Crystal	Symmetry	System	Theory	Remark	Result
orthorhombic TaCr2MnO8(010) slab	Cmmm, no. 65	t_film = 9.6 Å	PBEsol	not the ground state	density of states within about 0.2 eV of the Fermi energy 0.413 states/eV per atom; spin polarization near the Fermi level 76.10 %; maximum site-projected spin moment 2.720 μ_B
rhombohedral AuCs5As2	R-3m, no. 166	-	PET-OMAD-S (machine-learned potential)	-	elastic stiffness coefficient c44 3.99 GPa; Poisson's ratio (Hill) 0.327; longitudinal sound speed in the polycrystalline material 2.144 km/s; speed of sound (shear waves, polycrystal) 1.086 km/s; elastic Debye temperature θD 107.9 K
tetragonal ZnRaPF	P4/nmm, no. 129	Ba-on-Ra substitution (BaRa), with 25% barium	HSE06	-	length of lattice vector a 4.201 Å; length of lattice vector c 9.722 Å; mean dopant-site bond length (CN = 4) 2.623 Å; change in average atomic volume -1.331 %
monoclinic Pt2Ta2SiGe	Pm, no. 6	-	r2SCAN	-	bulk modulus 203 GPa